First-principles data

## AlHfMo3O8 in P63mc
r²SCAN+U results
bulk modulus K: 165 GPa

## ordered Ge0.5Si0.5O2(100) in Cmmm
r2SCAN meta-GGA results
VBM depth below vacuum: 8.02 eV

## AgIn(SeO4)2 in C2/m, (001) surface
r2SCAN meta-GGA results
VBM depth below vacuum: 6.12 eV

## Cs2Pt in Pn-3m
r²SCAN+rVV10 results
density ρ: 4.12 g/cm^3
energy relative to the most stable decomposition products: 380 meV/atom
atomization energy per atom: 2.30 eV atom⁻¹

## Ag2Sn2Te3 in R-3m
HSE06+D3 results
net spin moment: 0.00 μ_B/atom

## spinel MgIn2O4
r2SCAN meta-GGA results
net spin moment: 0.00 μ_B/atom

## V2MoSe in P4/nmm
r2SCAN meta-GGA results
remark: the magnetic order is undecided
highest magnetic moment on any atom: 0.59 μB
μ_0M: 0.08 T
absolute spin polarisation at the Fermi level: 50 %
E(lowest non-FM order) − E(FM): 1 meV per magnetic atom

## CaGe2 in I41/amd, (114) surface
DFT (PBEsol) results
workfunction: 3.73 eV